adsorbed XeF₂ on alpha-cristobalite SiO₂(101), 4.9 single SiOH/nm², associative (non-dissociative) adsorption at 0.61 nm⁻² | r2SCAN+rVV10 (remark: at best metastable, as a reacted form is lower in r2SCAN+rVV10) | surface deformation energy 0.11 eV | adsorbate deformation energy 0.00 eV | interaction energy (E_int) of the distorted fragments, adsorbate and surface -0.74 eV | E_ads,nl (nonlocal dispersion part of the adsorption energy) -0.20 eV | ΔZPE of adsorption 0.02 eV | highest harmonic vibrational frequency of the adsorbate 514 cm⁻¹
HF adsorbed on amorphous HfO2 with 6.7 F per nm², coverage 0.84 per nm², intact | r2SCAN+rVV10 (remark: one small patch, and a learned potential made the glass; the surface is metastable, as it has a lower form; at best metastable, as a reacted form is lower in r2SCAN+rVV10; a bond of the surface opens) | surface deformation energy 0.40 eV | adsorbate deformation energy 0.26 eV | interaction energy (E_int) of the distorted fragments, adsorbate and surface -1.82 eV | E_ads,nl (nonlocal dispersion part of the adsorption energy) -0.08 eV | ΔZPE of adsorption 0.07 eV | highest harmonic vibrational frequency of the adsorbate 2237 cm⁻¹